At the PW91 level, Ga₂AlN₃ (#156) (at 6 GPa) shows a hole effective mass m_h* harmonically averaged over directions of 0.633 m0.
According to LDA, rhombohedral BaTiO₃ (under biaxial strain of +1.5% in the (0001) plane) has a mean electronic dielectric constant ε_∞ of 5.421, a mean long-wavelength refractive index of 2.328 and a birefringence n_∥ − n_⊥ relative to the optic axis of -0.176. Experiment gives unstrained BaTiO3 (P4mm) an electronic permittivity of 5.4 and a size of the birefringence of 0.07 (single crystal). Experiment gives unstrained BaTiO3 (perovskite, P4mm) a refractive index of 2.4.
At the MACE-MPA-0 (machine-learned potential) level, Mg4Ag3Au (Im-3m) shows an average volume per atom of 18.3 Å3/atom.
According to PET-OMat-S (machine-learned potential), ScZrPt₄ (#216) has an average volume per atom of 17.6 Å3/atom.
According to PBE+D3(BJ), ordered Cd₀.₂Mg₀.₈Se (#119) (remark: doubtful: it includes the strain energy of another functional's geometry) has a heat of formation of -1.05 eV atom⁻¹.
According to PET-OMAD-S (machine-learned potential), Pb₂CGe (#115) has a heat of formation of 0.99 eV atom⁻¹.
According to PET-OMat-S+D3(BJ) (machine-learned potential), VI₂ (#164) has an arithmetic mean of the Voigt and Reuss shear moduli of 14.95 GPa, a Hill-averaged Young's modulus of 36.93 GPa, an elastic modulus C11 of 66.13 GPa, an elastic modulus C12 of 15.61 GPa, an elastic modulus C13 of 10.24 GPa and an elastic modulus C33 of 26.50 GPa.
According to GGA-PBEsol, LuGe₂TaO₆ (#123) (remark: doubtful: the gap is so narrow that the bands may be crossed or inverted) has a calculated lowest direct bandgap of 0.144 eV.
According to GGA-PBE, MnTe (#194) (at 1 GPa) has a magnetic moment per atom of 0.00 μB/atom.
At the GGA-PBEsol level, CoPtNi (#44) (+0.75% uniaxial deformation along [100]) shows a maximum distance from Ni to its first-shell neighbors of 2.660 Å and a strain averaged over the two transverse directions of -0.212 %.
According to GGA-PBE, TaMoN2 (P-6m2) has a ρ_calc of 11.98 g/cc, an average distance from each atom to its closest neighbor of 2.211 Å, a lattice constant a of 2.918 Å, a c-axis lattice parameter of 5.732 Å and a ⟨d_NN⟩ (Ta site, 6-fold coordination) of 2.213 Å.
At the r2SCAN+rVV10 level, W4SSe7 (P3m1) shows an average volume per atom of 20.4 Å3/atom.